Relaxed structures from a DFT study of the reaction BH3(g) → BH2* + H* (dissociative adsorption) at the two atoms of one dimer (bare Si and bare Si) on clean Si(001)-2×1, with one Sn atom just under the site

They can include metastable forms and reference structures, such as a clean host or a free molecule. Learned potentials proposed many of the starting structures, and made any amorphous part.

A slab (BH35Si111Sn), relaxed in r2SCAN+rVV10 with the first 64 atoms held:
148
Lattice="15.3748 0 0 0 15.3748 0 0 0 25" pbc="T T F"
H 1.922 0.789 6
H 5.766 0.789 6
H 9.609 0.789 6
H 13.453 0.789 6
H 1.922 3.055 6
H 5.766 3.055 6
H 9.609 3.055 6
H 13.453 3.055 6
H 1.922 4.633 6
H 5.766 4.633 6
H 9.609 4.633 6
H 13.453 4.633 6
H 1.922 6.899 6
H 5.766 6.899 6
H 9.609 6.899 6
H 13.453 6.899 6
H 1.922 8.476 6
H 5.766 8.476 6
H 9.609 8.476 6
H 13.453 8.476 6
H 1.922 10.742 6
H 5.766 10.742 6
H 9.609 10.742 6
H 13.453 10.742 6
H 1.922 12.32 6
H 5.766 12.32 6
H 9.609 12.32 6
H 13.453 12.32 6
H 1.922 14.586 6
H 5.766 14.586 6
H 9.609 14.586 6
H 13.453 14.586 6
Si 1.922 1.922 6.968
Si 5.766 1.922 6.968
Si 9.609 1.922 6.968
Si 13.453 1.922 6.968
Si 1.922 5.766 6.968
Si 5.766 5.766 6.968
Si 9.609 5.766 6.968
Si 13.453 5.766 6.968
Si 1.922 9.609 6.968
Si 5.766 9.609 6.968
Si 9.609 9.609 6.968
Si 13.453 9.609 6.968
Si 1.922 13.453 6.968
Si 5.766 13.453 6.968
Si 9.609 13.453 6.968
Si 13.453 13.453 6.968
Si 0 1.922 8.327
Si 3.844 1.922 8.327
Si 7.687 1.922 8.327
Si 11.531 1.922 8.327
Si 0 5.766 8.327
Si 3.844 5.766 8.327
Si 7.687 5.766 8.327
Si 11.531 5.766 8.327
Si 0 9.609 8.327
Si 3.844 9.609 8.327
Si 7.687 9.609 8.327
Si 11.531 9.609 8.327
Si 0 13.453 8.327
Si 3.844 13.453 8.327
Si 7.687 13.453 8.327
Si 11.531 13.453 8.327
Si 3.898 0.002 9.679
Si 7.649 0.001 9.678
Si 15.349 -0.001 9.689
Si 3.866 3.838 9.687
Si 7.646 3.844 9.695
Si 11.569 3.841 9.675
Si 15.32 3.843 9.673
Si 3.88 7.693 9.671
Si 7.657 7.683 9.687
Si 11.566 7.687 9.695
Si 15.329 7.689 9.692
Si 3.882 11.531 9.695
Si 7.65 11.534 9.689
Si 11.577 11.533 9.671
Si 15.336 11.532 9.671
Si 11.573 15.372 9.691
Si 1.947 -0.001 10.942
Si 1.892 3.837 10.938
Si 9.62 3.832 10.945
Si 1.928 7.689 10.936
Si 1.908 11.53 10.942
Si 9.624 11.529 10.93
Si 9.601 15.366 10.942
Si 9.607 7.666 10.968
Si 5.777 0.01 11.14
Si 5.746 3.83 11.145
Si 13.446 3.849 11.131
Si 5.759 7.707 11.117
Si 13.459 11.534 11.117
Si 13.465 15.37 11.145
Si 13.448 7.686 11.165
Si 5.77 11.537 11.159
Si 1.929 1.919 12.272
Si 9.632 1.909 12.269
Si 9.666 5.73 12.278
Si 1.861 5.764 12.252
Si 1.926 9.607 12.269
Si 9.651 9.615 12.251
Si 9.623 13.443 12.271
Si 1.931 13.452 12.269
Si 13.47 1.925 12.532
Si 5.605 5.781 12.487
Si 13.457 9.635 12.544
Si 13.468 13.441 12.54
Si 5.784 1.92 12.578
Si 13.43 5.751 12.57
Si 5.772 9.606 12.563
Si 5.775 13.471 12.559
Si 3.743 1.814 13.815
Si 7.837 1.78 13.818
Si 0.108 2.031 13.801
Si 11.462 2.015 13.796
Si 11.414 5.64 13.836
Si 0.077 5.652 13.806
Si 3.645 5.886 13.785
Si 3.738 9.496 13.809
Si 0.106 9.726 13.798
Si 7.839 9.653 13.774
Si 11.428 9.741 13.781
Si 0.115 13.339 13.801
Si 11.449 13.34 13.799
Si 3.745 13.568 13.808
Si 7.803 13.606 13.816
Sn 7.681 5.83 13.995
Si 0.984 0 14.537
Si 2.831 3.837 14.536
Si 0.966 7.688 14.532
Si 2.865 11.534 14.536
Si 8.753 11.636 14.535
Si 10.569 15.366 14.533
Si 8.817 3.689 14.7
Si 10.802 7.715 14.779
Si 8.486 7.913 15.2
Si 3.206 0.001 15.268
Si 0.612 3.841 15.266
Si 11.055 3.793 15.32
Si 3.187 7.688 15.271
Si 0.643 11.531 15.264
Si 10.963 11.544 15.283
Si 8.349 15.371 15.291
H 11.083 7.778 16.363
B 9.739 7.893 16.796
H 9.68 6.871 17.417
H 9.86 8.944 17.354
